crystal, case, functional, remark, result
"initially bare Si0.5Ge0.5(100), with buckled dimers (p(2×2)), after adsorbing 0.8 HCl per nm²", simulation cell with a 1.23 nm² cross-section parallel to the surface, r2SCAN+rVV10, one random arrangement of the alloy; this method missed its lab check on level shifts, highest occupied level of the slab's upper half (relative to vacuum) -5.34 eV; lowest unoccupied level of the slab's upper half (relative to vacuum) -4.83 eV
germanium (space group Fd-3m) with a substitutional tin concentration of 1.4×10²¹ atoms/cm³ (3.12 at.%), "periodic dopants in charge state q = 0, undoped lattice parameters from r2SCAN, w/o SOC, CB edge taken as Ec(L)", TASK on r2SCAN geometries, not checked against measurements, energy of the conduction valley at Γ relative to the band edge (undoped host) -0.077 eV; change on doping in the energy of the conduction valley at Γ relative to the band edge 0.023 eV; energy of the conduction valley at 0.81 of the way from Γ to X relative to the band edge (undoped host) 0.439 eV; change on doping in the energy of the conduction valley at 0.81 of the way from Γ to X relative to the band edge -0.039 eV